Within DFT-r2SCAN, tungsten (W) (space group Im-3m, #229) (sheared along [-1-11] on the (112) plane with hydrostatic pressure held at 4 GPa, remaining stresses relaxed, stress and strain referenced to the hydrostatically compressed crystal) is found to have a change in volume when sheared to 19.2% strain of 1.2 % and a change in volume when sheared to 21% strain of 1.4 %.

Mg substituting for Si complexed with B substituting for Si in low quartz (silica) (charge 0, spin 1/2, about C1 symmetry, nucleus: Mg with 4 O at 1.82 to 2.25 Å, part of the defect, 2.12 Å from the atom with the most spin) was studied in PBEsol on HSE06 geometries (remark: the isotropic part lacks core polarization), where its ²⁵Mg isotropic hyperfine coupling constant equals 2.00 MHz and its b(²⁵Mg) = (A∥ − a)/2 equals -0.24 MHz.

Within LAK on r2SCAN geometries, Ga-site-doped InGaZnO<sub>4</sub> (R3m, Ta/(Ta + Ga) = 6.25 at.%, N_Ta = 7.7×10²⁰ cm⁻³) (Ga and Zn on separate crystal planes, periodically arranged neutral dopants, cell fixed to the undoped r2SCAN one, spin-orbit interaction omitted) (remark: the same calculation in HSE06 missed its lab check) is found to have an E<sub>F</sub> − E<sub>VBM</sub> of 3.361 eV, an upward shift of the absorption onset energy of 1.405 eV, a m*<sub>e</sub>,opt of 0.510 m_0 and an unscreened Drude plasma energy of 2.04 eV.

Within harmonic transition-state theory on rev-vdW-DF2, CH<sub>3</sub>CHCH<sub>2</sub>(ads) → CH<sub>3</sub>CHCH(ads) + H(ads) on Si-terminated Mo<sub>3</sub>Si(110) (remark: this method missed its lab check on barriers) is found to have a base-10 logarithm of the forward reaction rate constant in s⁻¹ at 200 °C of 7.1, a base-10 logarithm of the forward reaction rate constant in s⁻¹ at 300 °C of 8.1, a base-10 logarithm of the forward reaction rate constant in s⁻¹ at 400 °C of 8.7, a log10 of the reverse rate constant in s⁻¹ at 300 °C, per site at unit coverages of 8.0 and a log10 of the reactive sticking coefficient at 300 °C of -3.3.

A Zn atom (bonded to 3 O; to 4 O without the defect; 1.80 Å from the defect) at an O vacancy (charge +2; the missing O was bonded to 1 In, 1 Ga and 1 Zn; nearest metals Ga at 1.8 Å, Zn at 1.8 Å, In at 2.2 Å, Zn at 2.8 Å and Zn at 3.3 Å) in underdense amorphous InGaZnO<sub>4</sub> of density 5.53 g/cm³ was studied in LAK on r2SCAN geometries (remark: such values missed their lab check; a learned potential made the glass), where its ⁶⁷Zn C_Q equals 56.3 MHz.

a freestanding (101)-oriented tetragonal HfO<sub>2</sub> (P42/nmc) thin film with a thickness of 6 cation layers (indexed on a 3.6 × 3.6 × 5.2 Å cell, 1×2 cell, bare, doped with 2 Al for Hf and 1 O vacancy per 89 Å² cell, dopants in the middle layers) was studied in r2SCAN+rVV10 (remark: not checked against measurements; the doped film is only metastable), where its Al incorporation energy with corundum as the source and monoclinic HfO<sub>2</sub> as the sink equals 0.907 eV per Al and its magnitude of the dopant-induced change in the vacuum potential step across the slab equals 0.20 eV.

P on Si's site in HfSiO4 (space group I41/amd) (charge -2, spin 1/2, about C1 symmetry, nucleus: P with 3 O at 1.66 to 1.80 Å and 1 Si at 2.44 Å, part of the defect and with the most spin) was studied in DD-PBE0 on HSE06 geometries (remark: this charge is never the stable one), where its integrated spin magnetization in the atom's Voronoi volume equals 0.515 electrons.

Within HSE06 on r2SCAN+rVV10 geometries, a freestanding (001)-oriented tetragonal HfO<sub>2</sub> (P42/nmc) thin film with a thickness of 6 cation layers (reference cell for hkl: 3.6 × 3.6 × 5.2 Å, adsorbate loading per face: 2 HCl per 25 Å²) (remark: not checked against measurements) is found to have an E<sub>surf</sub> (mean of both faces, relative to the crystal and free HCl at 0 K) of -0.06 J/m², a relative energy ΔE taking the bulk m-phase (P21/c) and isolated HCl at 0 K as zero of 138.7 meV per cation, a parent bulk phase energy with the monoclinic (P21/c) bulk set to zero of 154.7 meV per cation and a total-energy change on adsorption per HCl added to the pristine slab (negative if stabilizing) of -1.102 eV.

Within RPBE//rev-vdW-DF2, the (211) surface plane of molybdenum disilicide (MoSi<sub>2</sub>) (space group I4/mmm, #139) (outer planes as cut: Mo/Si/Si/Mo at depths of 0.0/0.5/0.9/1.4 Å, axes: 3.2 × 3.2 × 7.9 Å) (remark: not checked against measurements) is found to have an E<sub>surf</sub> (at mid-range chemical potentials) of 2.68 J/m².

Within r2SCAN-D4/SMD//B3LYP-D4, Si-C bond breaking by HF in the water-solvated SiF<sub>3</sub>-CH<sub>3</sub> cluster model of a low-permittivity organosilicate (1 further explicit water, etchant at 1 mol/L, associative path) (remark: this method missed its lab check; in ωB97M-V/SMD it lies below a neighboring minimum, so is no barrier from that side) is found to have a Gibbs energy of activation for TS1 measured from the separated reactants (Si-F formation and H transfer, 25 °C) of 42.1 kJ/mol.

Within r2SCAN+rVV10, a short-circuited metal-insulator-metal stack (metal: Ag(111), insulator: wurtzite AlN(0001)) (8-cation-layer monodomain film, abrupt interfaces, face-centered cubic silver strained to match, polarization pointing from the first layer to the last) (remark: not checked against measurements; the electrode is strained by up to 5.3%; an electrode reconstructed) is found to have an out-of-plane polar displacement of cations relative to anions in cation layer 1 of 0.54 Å, an out-of-plane polar displacement of cations relative to anions in cation layer 2 of 0.56 Å, an out-of-plane polar displacement of cations relative to anions in cation layer 3 of 0.57 Å, an out-of-plane polar displacement of cations relative to anions in cation layer 4 of 0.57 Å, an out-of-plane polar displacement of cations relative to anions in cation layer 5 of 0.57 Å and an out-of-plane polar displacement of cations relative to anions in cation layer 6 of 0.57 Å.

An O atom (bonded to 4 Zn at 1.93 to 1.98 Å) in amorphous Ga-Zn-O with Ga:Zn = 1:2 (defect-free quenched configuration #1) was studied in DFT-r2SCAN (remark: such values missed their lab check; a learned potential made the glass), where its ¹⁷O quadrupole coupling C_Q (eQV_zz/h) equals 3.07 MHz and its asymmetry parameter η of the electric field gradient tensor equals 0.83.

An O atom (bonded to 2 In and 2 Zn; 2.94 Å from the defect) at an O vacancy (charge 0; the missing O was bonded to 1 In and 3 Zn; nearest metals Zn at 1.7 Å, Zn at 1.8 Å, In at 2.0 Å, Zn at 2.4 Å and In at 3.3 Å) in amorphous In-Zn-O with In:Zn = 1:3 was studied in DFT-r2SCAN (remark: not checked against measurements; a learned potential made the glass; with the core hole its sign may differ), where its ΔE<sub>B</sub>(O 1s, initial state) with respect to the pristine-film O average equals 0.19 eV and its change in the atom's initial-state O 1s binding energy on introducing the defect equals 0.01 eV.

Within optB88-vdW//rev-vdW-DF2, SiFI<sub>2</sub>(ads) → SiFI(ads) + I(ads) on Si-terminated NbSi<sub>2</sub>(10-12) (remark: not checked against measurements) is found to have a surface reaction energy ΔE, each adsorbate in its own cell of -0.37 eV.

Within HSE06+rVV10 on r2SCAN+rVV10 geometries, one Bi atom on a free-standing h-BN sheet, one layer thick, with a 21.8° grain boundary built from 5-7 dislocation cores with N-N bonds (remark: not checked against measurements; assumes that the spin changes freely) is found to have an out-of-plane diffusion barrier across the sheet from the top side, from the landing site of 5.60 eV and a penetration barrier from below, relative to the landing site of 5.59 eV.

Li substituting for In in indium arsenide (InAs) was studied in DD-RSH-CAM (remark: a further charge may be stable; this method missed its lab check), where its maximum stable charge state, q<sub>max</sub> equals 0.00 e and its lowest charge state that is stable equals -2 e.